crystal & space group & method & remark & energy relative to the composition-weighted average of Cu₂ZnSiS₄ and Ag₂ZnSiS₄ in their Pmn21 forms [meV/atom] \\
\hline
CuAgZnSiS₄ & Pc, No. 7 & DFT (LDA) & doubtful: it includes the strain energy of another functional's geometry & 6.682 \\